Within hybrid DFT (HSE06), tetragonal AgCuZnGeTe₄ (space group I4̄) (ε_biax = -1.5% in the (001) plane) is found to have an E_strained − E_unstrained of 2.528 meV per atom and an avg. in-plane stress (+ = tension) of -0.934 GPa. Within rigid-ion Morse (force field), ecandrewsite (ZnTiO₃) (ε_biax = +2.4% in the (0001) plane) is found to have an E_strained − E_unstrained of 14.79 meV per atom and an avg. in-plane stress (+ = tension) of 9.208 GPa. rhombohedral Be₅STe₄ (space group R3m) (ε_biax = +2% in the (101̄0) plane) was studied in SevenNet-l3i5 (machine-learned potential), where its E_strained − E_unstrained equals 4.948 meV per atom and its avg. in-plane stress (+ = tension) equals 1.826 GPa. Within GFN1-xTB (tight binding), tetragonal In₅P₄Sb (space group I4̄m2) (ε_biax = -1% in the (001) plane) is found to have an E_strained − E_unstrained of 1.278 meV per atom and an avg. in-plane stress (+ = tension) of -0.698 GPa. Within MACE-MPA-0+D3(BJ) (machine-learned potential), ZnWO4 (space group P2/c) (+1% uniaxial strain along [010]) is found to have an E_strained − E_unstrained of 0.474 meV per atom and a uniaxial normal stress (compression negative) of 1.315 GPa. Within DFT-LDA, cubic MgTe (space group F4̄3m) (ε_biax = +1.6% in the (001) plane) is found to have an E_strained − E_unstrained of 1.667 meV per atom and an avg. in-plane stress (+ = tension) of 0.523 GPa. Li2TeIBr5 (space group Cm) (-1% uniaxial strain along [100]) was studied in PBEsol+D3(BJ), where its E_strained − E_unstrained equals 0.356 meV per atom and its uniaxial normal stress (compression negative) equals -0.395 GPa. Within DFT (PBEsol), rock salt CaTe (biaxially strained by -3.6% in the (001) plane, cell otherwise fixed) is found to have an E_strained − E_unstrained of 31.55 meV per atom and an avg. in-plane stress (+ = tension) of -4.910 GPa.